{"compound": "TiNbZn₆", "space_group": "P4/mmm", "method": "r²SCAN", "shear modulus [GPa]": 63.5, "elastic modulus (E) [GPa]": 162, "Poisson ratio": 0.28, "ρ [g cm⁻³]": 7.50, "bulk modulus −V(∂P/∂V) [GPa]": 120, "universal elastic anisotropy (A_U)": 1.0}